First-principles data

Ba₂Sr₃Nb₄O₁₅ in P3m1; DFT (PBEsol) (remark: doubtful: the cell and its end members may not have kept one structure); mixing enthalpy with respect to P-3m1 Ba₅Nb₄O₁₅ and P-3m1 Sr₅Nb₄O₁₅: 2.904 meV atom⁻¹
BaSr₄Nb₄O₁₅ in P3m1; HSE06 hybrid DFT (remark: doubtful: the cell and its end members may not have kept one structure); mixing enthalpy with respect to P-3m1 Ba₅Nb₄O₁₅ and P-3m1 Sr₅Nb₄O₁₅: -2.171 meV atom⁻¹